Calculated properties

amorphous Ga-Zn mixed oxide with a molar Ga-to-Zn ratio of 2:1, Ga atom (bonded to 4 O; 3.71 Å from the defect) at an O vacancy (charge +2; the missing O was bonded to 3 Ga; nearest metals Ga at 2.0 Å, Ga at 2.5 Å, Ga at 3.1 Å, Ga at 3.5 Å and Ga at 3.5 Å) by r2SCAN meta-GGA (remark: not checked against measurements; a learned potential made the glass; without the cell's charged background, about 0.2 eV higher per unit of positive charge; with the core hole its sign may differ) → Ga 1s binding energy shift in the initial-state approximation, relative to the Ga mean in the pristine film -0.23 eV, Ga 1s binding energy shift in the initial-state approximation, relative to the same atom without the defect -0.17 eV
amorphous Ga-Zn mixed oxide with a molar Ga-to-Zn ratio of 5:1, Ga atom (bonded to 4 O; 3.29 Å from the defect) at interstitial H (charge -1; as a hydroxyl; nearest metals Ga at 2.5 Å, Zn at 2.6 Å, Ga at 2.7 Å, Zn at 2.8 Å and Ga at 3.0 Å) by r2SCAN meta-GGA (remark: not checked against measurements; a learned potential made the glass; metals trap two of the electrons; without the cell's charged background, about 0.2 eV higher per unit of positive charge; with the core hole its sign may differ) → Ga 1s binding energy shift in the initial-state approximation, relative to the Ga mean in the pristine film 0.08 eV, Ga 1s binding energy shift in the initial-state approximation, relative to the same atom without the defect -0.01 eV
amorphous InGaZnO4 (cooled at 3 K/ps), Ga atom (bonded to 4 O; 3.69 Å from the defect) at an O vacancy with one H 2.2 Å away (charge -1; as H on metal; the missing O was bonded to 2 Ga and 1 Zn; the metals nearest to the vacant site are Ga at 1.6 Å, Ga at 1.6 Å, Zn at 2.1 Å, Ga at 3.2 Å and Zn at 3.4 Å) by r2SCAN meta-GGA (remark: not checked against measurements; a learned potential made the glass; metals trap two of the electrons, and in HSE06 such forms are almost never as stable as charge +1; without the cell's charged background, about 0.2 eV higher per unit of positive charge; with the core hole its sign may differ) → Ga 1s binding energy shift in the initial-state approximation, relative to the Ga mean in the pristine film -0.09 eV, Ga 1s binding energy shift in the initial-state approximation, relative to the same atom without the defect -0.02 eV